Ta5VC3 [P3m1], neutral tantalum vacancy defect (site 2 of 5), 36-atom supercell, elemental reference states | r²SCAN+SOC (remark: doubtful: it includes the strain energy of another functional's geometry) | defect formation energy 5.26 eV
ThSi2-type YSi2 [I41/amd] | PET-OMAD-S (machine-learned potential) | energy of formation -0.62 eV per atom